PtAl3 [Pnma]
functional: r²SCAN
remark: doubtful
DOS within ~0.4 eV of E$_{F}$: 0.222 states/eV per atom

Zr$_{10}$Ga$_{3}$Bi$_{3}$ [P$\bar{6}$2m]
functional: LAK
DOS within ~0.4 eV of E$_{F}$: 0.559 states/eV per atom

TaNb3AsP3 [Cm], Ge substituting for P (site 5 of 6), 1 in 12
functional: HSE06
DOS within ~0.4 eV of E$_{F}$: 0.194 states/eV per atom

niobium gallium carbide MAX phase
functional: r²SCAN
DOS within ~0.4 eV of E$_{F}$: 0.377 states/eV per atom

MoSn5 [I4/mcm], neutral Mo vacancy, 24-atom cell
functional: r2SCAN+D3(BJ)
DOS within ~0.4 eV of E$_{F}$: 0.434 states/eV per atom

La$_{3}$Rh$_{2}$CuIn$_{3}$ [P31m], neutral La antisite on the In site, simulation box of 27 atoms
functional: N12
DOS within ~0.4 eV of E$_{F}$: 0.670 states/eV per atom

Pt$_{7}$Cu [Fm$\bar{3}$m], substitutional Sn impurity at the Cu site, with 12.5% tin
functional: r²SCAN
DOS within ~0.4 eV of E$_{F}$: 1.078 states/eV per atom

MgCoZn11 [P-1], neutral Zn vacancy (next to 1 Co, 2 Mg and 9 Zn), 26-atom cell
functional: PBEsol
DOS within ~0.4 eV of E$_{F}$: 0.346 states/eV per atom